Computed values

[ωB97X-D3(BJ)] gaseous SeBr, name: selenium monobromide: selenium–bromine distance = 2.257 Å
[ωB97X-D3(BJ)] gaseous SeBr(NH2)⁺, doublet, cation of: amidobromoselenium: selenium–bromine distance = 2.231 Å, selenium–nitrogen distance = 1.751 Å, angle Br-Se-N = 100 °